Simulation summary

Formula, System, Method, Remark, Thermochemical threshold energy at 0 K [eV]
"dissociative electron ionisation of an isolated SiF₂Cl₂ molecule into SiFCl₂⁺, atomic fluorine and 2 outgoing electrons", -, CCSD(T)//ωB97X-D3(BJ), not checked against measurements, 14.95
the gas-phase dissociative ionization e⁻ + GaCl(PH3) → GaCl + PH3⁺ + 2 e⁻, -, PBE0-D3(BJ)//ωB97X-D3(BJ), not checked against measurements, 9.91
production of OH⁻ plus TaO₂ by dissociative attachment of a free electron to vapor-phase TaO₂(OH), -, PBE0-D3(BJ)//ωB97X-D3(BJ), not checked against measurements, 3.22
gas-phase ion-pair formation e⁻ + CuCl(NMe3) → Cu(NMe3)⁺ + Cl⁻ + e⁻, -, ωB97M-V//ωB97X-D3(BJ), not checked against measurements, 6.91
gas-phase dissociative ionization e⁻ + SiH(NMe2)2 → SiH(NMe2) + NMe2⁺ + 2 e⁻, -, PBE0-D3(BJ)//ωB97X-D3(BJ), "not checked against measurements; a ground state's spin is unsure; the ion is taken intact, though it has a lower isomer", 10.94
gas-phase ion-pair formation e⁻ + GeMe3(NSi2H6) → GeMe3⁺ + NSi2H6⁻ + e⁻, -, B2GP-PLYP-D3(BJ)//ωB97X-D3(BJ), not checked against measurements, 7.61
gas-phase dissociative ionization e⁻ + AlMe2(iPr) → AlMe2⁺ + iPr + 2 e⁻, -, CCSD(T)//ωB97X-D3(BJ), not checked against measurements, 9.28
the gas-phase dissociative electron attachment e⁻ + HfCl2(OMe) → HfCl(OMe)⁻ + Cl, -, B2GP-PLYP-D3(BJ)//ωB97X-D3(BJ), not checked against measurements, 4.42
gas-phase dissociative electron attachment e⁻ + CH2Ph → C7H6⁻ (SMILES [CH]c1ccccc1) + H, parent molecule: benzyl radical, r²SCAN-D4//ωB97X-D3(BJ), not checked against measurements, 3.57
gas-phase dissociative electron attachment e⁻ + SbH2(NEtMe) → SbH(NEtMe) + H⁻, -, CCSD(T)//ωB97X-D3(BJ), not checked against measurements, 1.92
ZnH + I⁺ + 2e⁻ channel in the electron ionization of gas-phase ZnHI, -, B2GP-PLYP-D3(BJ)//ωB97X-D3(BJ), not checked against measurements, 13.66
gas-phase dissociative electron attachment e⁻ + CrMe2 → CrMe + CH3⁻, -, PBE0-D3(BJ)//ωB97X-D3(BJ), not checked against measurements, 2.01
gas-phase dissociative electron attachment e⁻ + ZrCp(NH2)2 → Zr(NH2)2⁻ + Cp, -, B2GP-PLYP-D3(BJ)//ωB97X-D3(BJ), not checked against measurements; spin-contaminated, 4.28
dissociation of an isolated C₆F₁₄ molecule into CF₃CF₂CF₂CF₂CF₂CF₂ and F⁻ upon capture of a free electron, parent molecule: perfluorohexane, ωB97M-V//ωB97X-D3(BJ), not checked against measurements, 1.98
the gas-phase dissociative electron attachment e⁻ + GeMeCl2 → GeCl2 + CH3⁻, -, CCSD(T)//ωB97X-D3(BJ), not checked against measurements, 1.20
production of CH₂I⁻ plus CF₃ by dissociative attachment of a free electron to vapor-phase CF₃CH₂I, "parent molecule: 1,1,1-trifluoro-2-iodoethane", PBE0-D3(BJ)//ωB97X-D3(BJ), not checked against measurements, 2.95
formation of the CO⁺/Rh(CO)⁻ ion pair in electron collisions with free Rh(CO)₂ molecules, -, PBE0-D3(BJ)//ωB97X-D3(BJ), not checked against measurements, 14.46
electron-induced dipolar dissociation of gaseous TaF(OH) into TaF⁺ and OH⁻, -, B2GP-PLYP-D3(BJ)//ωB97X-D3(BJ), not checked against measurements; a ground state's spin is unsure, 11.40
the gas-phase dissociative ionization e⁻ + SiMe3(SH) → SiMe3⁺ + SH + 2 e⁻, -, PBE0-D3(BJ)//ωB97X-D3(BJ), not checked against measurements, 10.18
gas-phase dissociative ionization e⁻ + HfCl4(PMe3) → HfCl3(PMe3) + Cl⁺ + 2 e⁻, -, ωB97M-V//ωB97X-D3(BJ), not checked against measurements, 18.07
dissociative electron attachment to gas-phase ReOF₃ yielding ReF₃⁻ + O, -, ωB97M-V//ωB97X-D3(BJ), not checked against measurements, 4.10
MoOClBr + O⁺ + 2e⁻ channel in the electron ionization of gas-phase MoO₂ClBr, -, ωB97M-V//ωB97X-D3(BJ), not checked against measurements, 19.51
gas-phase ion-pair formation e⁻ + GaMe2(SiMe3) → GaMe2⁺ + SiMe3⁻ + e⁻, -, ωB97M-V//ωB97X-D3(BJ), not checked against measurements, 7.94
gas-phase dissociative ionization e⁻ + ZnEt(SH) → ZnEt + SH⁺ + 2 e⁻, -, PBE0-D3(BJ)//ωB97X-D3(BJ), not checked against measurements, 13.95